Computed values

a-SiO2 (4.1 OH/nm²), reaction O-H* + O-InCl2* → (O)2InCl* + HCl (later ligand exchange; following O-H* + InCl3 → O-InCl2* + HCl; the grafted In is bonded to one O and one OH of the surface), 1.45 nm² surface cell by r2SCAN+rVV10 (remark: one patch of a glass that a learned potential made) → highest occupied level of the slab (before the step, relative to vacuum) -8.30 eV, lowest unoccupied level of the slab (before the step, relative to vacuum) -3.14 eV